{"compound": "HfO2 (amorphous, 6.7 surface F per nm²)", "system": "Cl atom (bonded to 2 Hf of the surface) of reacted Si2Cl6 (split into Cl5FSi2 (with F from the slab, on Hf) and Cl (on Hf)), coverage 0.84 × 10¹⁴ cm⁻²", "method": "PBEsol ΔSCF on r²SCAN+rVV10 geometries", "remark": "not checked against measurements; one small patch, and a learned potential made the glass; the surface is metastable, as it has a lower form; other products may be lower", "ΔBE(Cl 2p3/2) vs. Cl bonded to Si in Si2Cl6(g) [eV]": -1.86}
{"compound": "bare cubic TaN(100), distorted", "system": "Cl atom (bonded to Mo, and to Ta of the surface; Cl-Mo 2.56 Å, Cl-surface Ta 2.46 Å; one of 2 alike) of intact adsorbed MoOCl4, coverage 0.65 per nm²", "method": "PBEsol ΔSCF on r²SCAN+rVV10 geometries", "remark": "not checked against measurements; the thin slab distorts; the surface is metastable, as it has a lower form; partly dissociated, with a bond stretched by over 18%; the slab is probably too thin, so it may be 0.4 eV off; at best metastable, as a reacted form is lower", "Cl 2p3/2 binding energy shift relative to Cl bonded to Mo in gas-phase MoOCl4 (work function of the adsorbate-free surface added) [eV]": -3.37}
{"compound": "hydroxylated h-La2O3(0001) with 10.0 OH nm⁻²", "system": "Cl atom (in ClF, which has no bond to the surface; bonded to F; accepting an H bond from O) of reacted ClF3 (split into ClF2 (on La) and F (on La)), coverage 0.83 × 10¹⁴ cm⁻²", "method": "PBEsol ΔSCF on r²SCAN+rVV10 geometries", "remark": "not checked against measurements; one of several forms of this termination; the surface is metastable, as it has a lower form; other products may be lower; a little less sure, as it converged slowly", "XPS chemical shift of Cl 2p3/2 vs. Cl bonded to 3 F in ClF3(g) [eV]": -7.83}
{"compound": "pristine TiN(100)", "system": "Cl atom (in Cl2Ti; bonded to Ti, and to Ti of the surface; one of 2 alike) of the adsorbed product of the step TiCl3* → TiCl2* + Cl* (earlier: TiCl4 dissociates at its bond to Cl), coverage 0.86 × 10¹⁴ cm⁻²", "method": "RPBE ΔSCF on r²SCAN+rVV10 geometries", "remark": "not checked against measurements; the product may have lower forms", "Cl 2p3/2 binding energy shift relative to Cl bonded to Ti in gas-phase TiCl4 (work function of the adsorbate-free surface added) [eV]": -3.91}
{"compound": "clean (010) surface of β-Ga2O3", "system": "Cl atom (bonded to Si, and to Ga of the surface) of intact adsorbed SiMe3Cl, coverage 0.73 × 10¹⁴ cm⁻²", "method": "HSE06 ΔSCF on r²SCAN+rVV10 geometries", "remark": "not checked against measurements; the surface is metastable, as it has a lower form; at best metastable, as a reacted form is lower", "Cl 2p3/2 core-electron binding energy (CEBE) shift referenced to Cl attached to Si in an isolated Si(CH3)3Cl molecule [eV]": 1.02}
{"compound": "bare C54-phase TiSi2(001)", "system": "Cl atom (bonded to Ti of the surface; Cl-surface Ti 2.31 Å; one of 2 alike) of reacted GeCl4 (split into Ge (on Si) and 4 × Cl (on Ti)), coverage 0.64 × 10¹⁴ cm⁻²", "method": "r²SCAN ΔSCF on r²SCAN+rVV10 geometries", "remark": "not checked against measurements; the thin slab distorts; the surface is metastable, as it has a lower form; other products may be lower", "Cl 2p3/2 binding energy shift relative to Cl bonded to Ge in gas-phase GeCl4 (work function of the adsorbate-free surface added) [eV]": -4.50, "Cl 2p3/2 BE shift, initial-state part (adsorbate-free surface WF added, reference: Cl bonded to Ge in gas-phase GeCl4) [eV]": -1.64, "electronic relaxation part of the work-function-corrected chlorine 2p3/2 XPS shift vs. Cl attached to Ge in GeCl4 vapour (Φ of the adsorbate-free surface added) [eV]": -2.86}
{"compound": "bare (-111) surface of monoclinic ZrO2", "system": "Cl atom (bonded to Al) of intact adsorbed AlCl3, coverage 0.75 × 10¹⁴ cm⁻²", "method": "r²SCAN ΔSCF on r²SCAN+rVV10 geometries", "remark": "not checked against measurements; at best metastable, as a reacted form is lower", "ΔBE(Cl 2p3/2) vs. Cl bonded to Al in AlCl3(g) [eV]": -2.42, "Cl 2p3/2 BE shift, initial-state part (reference: Cl bonded to Al in gas-phase AlCl3) [eV]": -1.42, "screening contribution to the Cl 2p3/2 binding energy shift with respect to Cl bound to Al in gaseous AlCl3 [eV]": -1.00}
{"compound": "bare Ir(111) slab", "system": "Cl atom (bonded to 3 Ir of the surface) of the adsorbed product of the step TaCl5 → TaCl4* + Cl*, coverage 0.98 × 10¹⁴ cm⁻²", "method": "r²SCAN ΔSCF on r²SCAN+rVV10 geometries", "remark": "not checked against measurements; the product may have lower forms", "ΔEB(Cl 2p3/2) + Φ(adsorbate-free surface), relative to the average over 5 Cl bonded to Ta in gaseous TaCl5 [eV]": -1.69, "initial-state part of the Cl 2p3/2 shift (relative to Cl bonded to Ta in gaseous TaCl5, a mean over 5 such atoms, after adding the adsorbate-free surface's work function) [eV]": 1.36, "final-state (screening) part of the Cl 2p3/2 shift (relative to Cl bonded to Ta in gaseous TaCl5, a mean over 5 such atoms, after adding the adsorbate-free surface's work function) [eV]": -3.05}
{"compound": "α-quartz SiO2(10-10) carrying 7.6 nm⁻² of vicinal silanols", "system": "Cl atom (bonded to Al) of intact adsorbed AlCl3, coverage 0.76 × 10¹⁴ cm⁻²", "method": "HSE06 ΔSCF on r²SCAN+rVV10 geometries", "remark": "not checked against measurements", "ΔBE(Cl 2p3/2) vs. Cl bonded to Al in AlCl3(g) [eV]": -1.67}
{"compound": "bare Cu(111)", "system": "Cl atom (bonded to Al, and to Cu of the surface; one of 2 alike) of intact adsorbed AlMeCl2, coverage 1.14 per nm²", "method": "PBEsol ΔSCF on r²SCAN+rVV10 geometries", "remark": "not checked against measurements", "core-level Cl 2p3/2 binding-energy shift (relative to Cl bonded to Al in gaseous AlMeCl2, after adding the adsorbate-free surface's work function) [eV]": -2.40}
{"compound": "gaseous tantalum pentachloride (TaCl5)", "system": "Cl atom (bonded to Ta; Cl-Ta 2.27 Å; one of 3 alike), gas phase, single molecule", "method": "all-electron r²SCAN ΔSCF on r²SCAN+rVV10 geometries", "remark": "its lab check passed, but lacked some of these elements", "ΔBE(Cl 2p3/2) vs. Cl bonded to H in HCl(g) [eV]": -1.10}
{"compound": "fluorinated w-ZnO(10-10), 11.9 F nm⁻²", "system": "Cl atom (bonded to Mo, and to 2 Zn of the surface) of intact adsorbed MoO2Cl2, coverage 0.75 × 10¹⁴ cm⁻²", "method": "PBEsol ΔSCF on r²SCAN+rVV10 geometries", "remark": "not checked against measurements; the surface is metastable, as it has a lower form; partly dissociated, with a bond stretched by over 18%; at best metastable, as a reacted form is lower; a bond of the surface opens", "ΔBE(Cl 2p3/2) vs. Cl bonded to Mo in MoO2Cl2(g) [eV]": -1.52}
{"compound": "bare Si(111), with adatoms and rest atoms (2×2)", "system": "Cl atom (in ClH2Si; bonded to Si) of reacted SiH2Cl2 (split into ClH2Si (on Si) and Cl (on Si)), coverage 0.65 per nm²", "method": "HSE06 ΔSCF on r²SCAN+rVV10 geometries", "remark": "not checked against measurements; the real surface's full reconstruction is left out; other products may be lower", "ΔBE(Cl 2p3/2) vs. Cl bonded to Si in SiH2Cl2(g) [eV]": -2.05}
{"compound": "bare Al(111) slab", "system": "Cl atom (bonded to W) of intact adsorbed WCl5, coverage 0.91 × 10¹⁴ cm⁻²", "method": "PBEsol ΔSCF on r²SCAN+rVV10 geometries", "remark": "not checked against measurements; may be in another magnetic state; a charge-transfer final state, so the main line may lie higher", "Cl 2p3/2 binding energy shift relative to Cl bonded to H in gas-phase HCl (work function of the adsorbate-free surface added) [eV]": -5.89}
{"compound": "am-InGaZnO4 with a surface OH concentration of 6.9 per nm²", "system": "Cl atom (in Cl2HOSi; bonded to Si; one of 2 alike) of the adsorbed product of the step O-SiCl3* + H2O → O-SiCl2(OH)* + HCl (earlier: SiCl4 binds at O-H and loses Cl as HCl), coverage 0.86 × 10¹⁴ cm⁻²", "method": "PBEsol ΔSCF on r²SCAN+rVV10 geometries", "remark": "not checked against measurements; one small patch, and a learned potential made the glass; the surface is metastable, as it has a lower form; the product may have lower forms", "ΔBE(Cl 2p3/2) vs. Cl bonded to Si in SiCl4(g) [eV]": -1.75}
{"compound": "(0001)-oriented α-Al2O3 with its surface hydroxylated to 15.3 bridging OH per nm²", "system": "Cl atom (in Cl4Si2; bonded to Si) of the adsorbed product of the step O-H* + O-Si(SiCl3)Cl2* → (O)2Si(SiCl3)Cl* + HCl (earlier: Si2Cl6 binds at O-H and loses Cl as HCl; SiCl3 = trichlorosilyl), coverage 0.73 × 10¹⁴ cm⁻²", "method": "HSE06 ΔSCF on r²SCAN+rVV10 geometries", "remark": "not checked against measurements; the product may have lower forms", "ΔBE(Cl 2p3/2) vs. Cl bonded to Si in Si2Cl6(g) [eV]": -2.91}